Calculated properties

| compound | system | theory | remark | result |
|---|---|---|---|---|
| a bilayer of H-MoSTe (Te-Mo-S from the bottom) on MoSe2 sliding from AbA BcB to AbA CaC stacking | sites lettered from the bottom, anions in capitals, strained to a common lattice | DFT-LDA | not checked against measurements | lattice constant 3.268 Å; change in the electrostatic potential step (vacuum above minus below) 98.8 mV; switchable 2D polarization (half the magnitude of the change in the vertical dipole per area) 0.437 pC/m; sliding barrier (out of AbA CaC stacking) 24.20 meV per unit cell; sliding barrier per area (out of AbA CaC stacking) 2.617 meV/Å²; sliding barrier (out of AbA BcB stacking) 13.64 meV per unit cell |
| a bilayer of PtSSe (Se-Pt-S from the bottom) on H-MoTe2 sliding from AbA BcA to AbA CaB stacking | sites lettered from the bottom, anions in capitals, strained to a common lattice | rev-vdW-DF2 | not checked against measurements | lattice constant 3.573 Å; change in the electrostatic potential step (vacuum above minus below) 151.4 mV; switchable 2D polarization (half the magnitude of the change in the vertical dipole per area) 0.670 pC/m |